Simulation summary

We ran PBEsol on Zr<sub>3</sub>Cu<sub>4</sub>Ge<sub>4</sub> (Immm, orthorhombic) and found that its shear modulus of elasticity is 76 GPa and its Young's modulus is 195 GPa.
When barium gallate (BaGa<sub>2</sub>O<sub>4</sub>) (P6<sub>3</sub>, hexagonal) is calculated with r²SCAN, the shear modulus of elasticity is 36 GPa and the Young's modulus is 94 GPa.
When TiP-type HfAs is calculated with r²SCAN, the shear modulus of elasticity is 72 GPa and the Young's modulus is 184 GPa.
When Ti<sub>7</sub>W(CO<sub>3</sub>)<sub>16</sub> (P-1, triclinic) is calculated with r²SCAN, the shear modulus of elasticity is 28 GPa and the Young's modulus is 68 GPa.
We ran LDA on Cu<sub>5</sub>Au<sub>6</sub> (Immm, orthorhombic) and found that its shear modulus of elasticity is 41 GPa and its Young's modulus is 115 GPa.
We ran LDA on NaZr2AsTe2 (R-3m) and found that its shear modulus of elasticity is 33 GPa and its Young's modulus is 85 GPa.
When SrNi<sub>4</sub>As<sub>2</sub> (R-3m, rhombohedral) is calculated with r²SCAN+rVV10, the shear modulus of elasticity is 34 GPa and the Young's modulus is 94 GPa.
When D022 titanium trialuminide (I4/mmm, tetragonal) is calculated with r²SCAN, the shear modulus of elasticity is 98 GPa and the Young's modulus is 228 GPa. Measurements on it find a shear modulus of 93 GPa (tI8, polycrystal, average of single-crystal constants) and a Young's modulus of 215.7 GPa (tI8, polycrystal, average of single-crystal constants).